Within DFT (r2SCAN), ThFe$_2$Si$_2$ (#139) (-2.4% uniaxial strain along [100]) is found to have a softest optical mode frequency at q = 0 (negative if unstable) of 131.2 1/cm. Within DFT (LDA), C$_2$N$_4$O$_4$S$_3$ (#15) (at 1.5 GPa) is found to have a computed direct band gap of 1.555 eV. Within DFT (r2SCAN), CdSnO$_3$ (#167) (+1% biaxial strain in the (0001) plane) is found to have a lattice strain perpendicular to the (0001) planes of -0.965 %. RbCN$_5$O$_2$ (#9) was studied in TASK, where its computed direct band gap equals 3.468 eV. CaAgTeBr (#166) was studied in PET-MAD-S 1.6+D3(BJ) (machine-learned potential), where its incompressibility equals 28 GPa. Co2Si (P-62m) was studied in DFT (LDA), where its computed E$_{gap}$ equals 0.0 eV. Experiment gives Co2Si (Pnma) a band gap of 0 eV (metallic, no gap). Within DFT (PBEsol), RuCoPbO$_6$ (#149) (-0.75% uniaxial strain along [0001]) is found to have a net magnetic moment μ of 0.1 μ_B/atom. LiCa$_2$AgCl$_6$ (#146) (-1% biaxial strain in the (0001) plane) was studied in hybrid DFT (HSE06), where its computed E$_{gap}$ equals 5.3 eV. Hf$_3$NbO$_8$ (#65) (+1% uniaxial strain along [001]) was studied in r2SCAN+D3(BJ)-ATM (remark: doubtful: a missing or small moment may come from starting with too little spin, or none), where its density of states within about 0.4 eV of the Fermi energy equals 0.408 states/eV per atom. Within PET-OMat-S (machine-learned potential), ZrCu2Sn (P63/mmc) (-3.6% biaxial strain in the (0001) plane) is found to have a strain energy of 33.41 meV atom⁻¹ and a mean in-plane stress σ$_∥$ (positive = tensile) of -8.694 GPa. K$_2$NaZnF$_6$ (#87) was studied in PET-MAD-S 1.6 (machine-learned potential) (remark: doubtful), where its elastic tensor component C$_{44}$ equals 19.35 GPa, its Poisson's ratio (Voigt–Reuss–Hill average) equals 0.288, its v$_L$ (polycrystal) equals 4.912 km/s, its isotropic aggregate V$_S$ equals 2.679 km/s and its θ$_D$ from the mean sound velocity equals 369.8 K. Within DFT (LDA), MnPd2Ni (P4/mmm) (remark: not the ground state; without LO-TO splitting) is found to have a highest Γ-point phonon frequency of 257 1/cm. Hf$_4$SnBN$_4$ (#87) was studied in MACE-MPA-0 (machine-learned potential), where its Hill-averaged shear modulus G$_H$ equals 85.10 GPa, its E$_{VRH}$ equals 217.6 GPa, its elastic tensor component C$_{11}$ equals 239.7 GPa, its elastic tensor component C$_{12}$ equals 82.12 GPa, its elastic tensor component C$_{13}$ equals 113.3 GPa and its elastic tensor component C$_{33}$ equals 453.8 GPa. Within vdW-DF2, YCu$_2$O$_4$ (#88) (+3% biaxial strain in the (001) plane, other dimensions held) (remark: doubtful: the average over energy may be far from the value at the Fermi level itself, and can even change the other way) is found to have a density of states within about 0.4 eV of the Fermi energy of 0.382 states/eV per atom. Within PBEsol+DMFT, Ti$_2$Fe$_2$Ir$_2$SnAl (#115) is found to have a largest long-lived d-shell local moment in the paramagnetic state of 0.757 μ_B, a largest instantaneous d-electron local moment of 1.809 μ_B and a quasiparticle mass renormalisation of 2.065. Within DFT (PBEsol), Pd$_3$Ni$_{13}$ (#187) (at 10 GPa) is found to have a V/N of 11 Å³ per atom.